DFT results

In3PSb2 in I-4m2, (100) surface, 9.1 Å film by PBE+D3(BJ) (remark: doubtful: it includes the strain energy of another functional's geometry) => surface energy 0.6 J/m2
GaAlAsSb(11-20) in R3m, 10.6 Å thick layer by DFT (r2SCAN) => ionization energy 5.1 eV
ordered AlP0.6Sb0.4 in R3m, neutral aluminum on the antimony site (Al_{Sb}) (site 2 of 2), 40-atom supercell, elemental reference states by DFT-PBE (remark: doubtful) => formation energy 1.5 eV
wurtzite CdTe(10-10), 8.1 Å thick layer by PET-MAD-S 1.6 (machine-learned potential) => surface energy 0.2 J/m2